Crystal & Space group & Case & Functional & Remark & Result \\
\hline
cubic zinc telluride & - & vanadium on the Zn site, 6.25% V doping & r²SCAN & - & total spin magnetic moment of the cell 3 Bohr magnetons; highest spin magnetic moment among all atomic sites 2.675 Bohr magnetons \\
Zn2HgS3 & P2_1, No. 4 & - & HSE & - & calculated minimum direct energy gap 1.834 eV \\
Sn2In3Pd2AgCu4 & Cm, No. 8 & - & BEEF-vdW & - & DOS within ~0.4 eV of E_F 0.373 states/eV per atom \\
SbP (antimony phosphide) & R3m, No. 160 & neutral Sb monovacancy, supercell size: 32 atoms & r2SCAN+D3(BJ)-ATM & - & calculated ε(lowest unoccupied) − ε(highest occupied) 0.000 eV \\
Al2Fe3Si & P-3m1, No. 164 & In on the Si site, 1 out of 9 & LDA & - & DOS within ~0.4 eV of E_F 0.870 states/eV per atom; spin polarization near the Fermi level -31.33 %; total spin magnetic moment of the cell 10.98 Bohr magnetons; highest spin magnetic moment among all atomic sites 0.852 Bohr magnetons \\
ZnAl3 & - & (110) film, about 8 Å thick ({100} on the underlying cubic axes) & rev-vdW-DF2 & - & work function φ 4.44 eV \\
CrWV3 & C2/m, No. 12 & (1 1 0) face, 8.7 Å thick film & HISS & - & work function φ 3.66 eV \\
SrHOI & C2/m, No. 12 & neutral Sr monovacancy, supercell size: 32 atoms & r²SCAN & doubtful: the moment doesn't fit the electron count, so bands are partly filled on this k-mesh & total spin magnetic moment of the cell 1.334 Bohr magnetons; highest spin magnetic moment among all atomic sites 0.437 Bohr magnetons \\
AlNbHf2 & P4/mmm, No. 123 & neutral Nb-on-Al antisite defect, supercell size: 32 atoms & HSE & - & DOS within ~0.4 eV of E_F 0.797 states/eV per atom \\
B2 ruthenium aluminide & Pm-3m, No. 221 & Ti on the Ru site, 1 out of 16 & GGA-PBEsol & - & DOS within ~0.4 eV of E_F 0.667 states/eV per atom \\
AgAuPt2Sc4 & R-3m, No. 166 & neutral H at an interstitial site, supercell size: 32 atoms & GGA-PBEsol & - & DOS within ~0.4 eV of E_F 0.719 states/eV per atom \\
Ga2Ir2La & P4/nmm, No. 129 & - & r2SCAN+rVV10 & - & DOS within ~0.2 eV of E_F 0.429 states/eV per atom \\